fluorinated monoclinic ZrO2(-111), with 18.0 F per nm², etch step *ZrF4 + *O + HF(g) + HF(g) → *ZrF4-F + *O-H + HF(g) (HF splitting its H-F bond over ZrF4 and O, with a second HF as the proton's relay), at a site with one Zr that starts bonded to O at 1.97, O at 1.99, O at 2.24, F at 2.02, F at 2.07, F at 2.16 and F at 2.36 Å, 1.33 nm² cell
functional: HSE06-D3(BJ)//r2SCAN+rVV10
remark: not checked against measurements; the surface is metastable, as it has a lower form
energy change on co-adsorbing the two unreacted molecules (negative means bound): -1.14 eV
reaction energy ΔEr (free reactants → free products): 0.52 eV
reaction energy before product desorption (relative to isolated reactants): 0.10 eV
energy required to desorb the volatile reaction product: 0.42 eV

amorphous In-Ga-Zn-O (In:Ga:Zn = 1:4:1), nearest metal to an H on metal at an O vacancy holding one H (charge -1; with two electrons trapped on metals)
functional: LAK ΔSCF on r2SCAN geometries
remark: not checked against measurements; a learned potential made the glass; without the cell's charged background, about 0.2 eV higher per unit of positive charge; some sites may ionize in a larger cell; some sites include a lasting rearrangement of the glass; most sites are probably less stable than at charge +1
site-averaged Ga 2p CLS (6 Ga sites, site BE minus mean Ga BE in the defect-free film): -0.21 eV
lower end of the range of Ga 2p binding-energy shifts ΔEb at 6 Ga sites (zero at the Ga mean of the film without defects): -0.49 eV
Ga 2p BE shift vs. the defect-free film's Ga mean (highest of 6 sites occupied by Ga): 0.37 eV
chemical shift of the Ga 2p binding energy with respect to its average in the defect-free film, averaged over the 3 Ga atoms bound to 3 O and 1 H: -0.24 eV
chemical shift of the Ga 2p binding energy with respect to its average in the defect-free film, averaged over the 3 Ga atoms bound to 4 O and 1 H: -0.19 eV

SiH2(NHtBu)2 adsorbed on α-cristobalite SiO2(101) with 4.9 Si-CH3 per nm², non-dissociative adsorption, θ = 0.61 nm⁻²
functional: r2SCAN+rVV10
adsorbate net charge from Bader analysis: 0.02 e
adsorbate-induced shift of the vacuum level: -0.03 eV

interstitial Cr inside the layer in free-standing monolayer 2H-MoTe2
functional: rev-vdW-DF2
remark: its spin or shape changed in this method; not checked against measurements
binding energy of the free neutral atom to the sheet (positive if bound): 2.76 eV

EtOH adsorbed on bare Ru(0001), coverage 0.99 per nm², intact
functional: vdW-DF2
shortest adsorbate–surface O–Ru distance: 2.39 angstrom

alpha-Al2O3 (R-3c), Cr substitutional on Al, 1×10^20 uncharged defects per cm³, each with 3 unpaired electrons, mean over directions
functional: r2SCAN + T-matrix and Boltzmann transport
remark: this method missed its lab check; leaves out scattering by the defect's spin or reorientation
phonon thermal conductivity kph at 300 K for a Casimir length of 20 nm: 12.7 W m-1 K-1
phonon thermal conductivity kph at 300 K for a Casimir length of 100 nm: 21.2 W m-1 K-1
phonon thermal conductivity kph at 300 K for a Casimir length of 1000 nm: 31.4 W m-1 K-1

Ir (Fm-3m), substrate-free layer, 0.96 nm thick, parallel to the (100) plane, thickness 5 ML, temperature 300 K, current direction [011]
functional: RPBE on rescaled r2SCAN geometries
remark: not checked against measurements
width-normalized ballistic conductance at ΔEF = -0.2 eV: 21.3 G₀/nm
width-normalized ballistic conductance at ΔEF = -0.1 eV: 21.0 G₀/nm
width-normalized ballistic conductance at ΔEF = +0.1 eV: 21.0 G₀/nm
width-normalized ballistic conductance at ΔEF = +0.2 eV: 22.0 G₀/nm

amorphous InGaZnO4 of low density (5.24 g/cm³), Ga atom (with a share of the trapped electrons; neighbours O at 1.86, 1.89 and 1.91 Å; nearest metal Ga at 2.57 Å; 1.57 Å from the defect) at an O vacancy (charge 0; the missing O was bonded to 2 Ga and 1 Zn; nearest metals Ga at 1.4 Å, Ga at 1.6 Å, Zn at 2.2 Å, Ga at 3.3 Å and In at 3.3 Å)
functional: LAK ΔSCF on r2SCAN geometries
remark: not checked against measurements; a learned potential made the glass
ΔBE(Ga 2p) relative to the Ga mean in the defect-free film: -0.40 eV

hydroxylated anatase TiO2(001) at a terminal OH coverage of 4.7 nm⁻², F atom (in F5Mo; bonded to Mo, and to Ti of the surface; F-Mo 2.21 Å, F-surface Ti 1.92 Å) of reacted MoF6 (split into F5MoO (with O from the slab, on Ti) and F (on Ti)), coverage 0.78 × 10¹⁴ cm⁻²
functional: r2SCAN ΔSCF on r2SCAN+rVV10 geometries
remark: not checked against measurements; the real surface's full reconstruction is left out; other products may be lower
F 1s binding energy minus that of F bonded to Mo in gaseous MoF6: -2.35 eV
initial-state term of ΔEB(F 1s) relative to F attached to Mo in MoF6 gas: -1.30 eV
final-state effect on the F 1s core-electron binding energy shift from F bonded to Mo in gaseous MoF6: -1.05 eV

free-standing (100) slab of tetragonal (P42/nmc) HfO2 with 8 cation layers, hkl in the 3.6 × 3.6 × 5.2 Å cell setting, 1 H2O/37 Å² adsorbed on each face
functional: r2SCAN+rVV10
remark: not checked against measurements; it may have no barrier to the lower form; only metastable
diagonal component of the surface stress tensor along the 5.16 Å cell edge (tension positive): -0.12 N/m
surface stress f⊥ (perpendicular to the 5.16 Å cell edge, positive for tension): 1.79 N/m
shear surface stress abs(f12) (axis 1 along the 5.16 Å lattice vector): 0.41 N/m

SiI4 on Si-terminated h-MoSi2(10-11)
functional: optB88-vdW//rev-vdW-DF2
remark: the same calculation in rev-vdW-DF2 missed its lab check
binding energy to the surface (negative if bound): -0.88 eV
energy of formation from HI(g), SiH4(g) and H2(g): -3.61 eV

the gas-phase reaction SnH3Cl → SnH2 + HCl
functional: ωB97M-V//PBE0-D3(BJ)
remark: not checked against measurements
enthalpy of activation, ΔH‡, at T = 298 K for one step: 206.8 kJ/mol
Gibbs activation energy of the one-step reaction at 298 K and 1 bar: 203 kJ/mol
Gibbs activation energy of the one-step reaction at 500 K and 1 bar: 200 kJ/mol
Gibbs activation energy of the one-step reaction at 700 K and 1 bar: 198 kJ/mol